Calculated properties

MoO2Cl2 adsorbed on a full inhibitor layer of butanethiol (bound by BuSH → C4H9S* + ½ H2; 5.7 per nm²), less one molecule per cell, on Ir(111) (clean surface) (1.59 nm² of surface per supercell) was studied in r2SCAN+rVV10 (remark: the adsorbed precursor is ionized, so this holds only at about one per cell), where its d_min(Cl_molecule–Ir_surface) equals 3.14 Å, its height of the precursor's Mo relative to the undisturbed layer's topmost non-H atom equals -2.3 Å and its net Bader charge of the adsorbed molecule equals -0.54 e.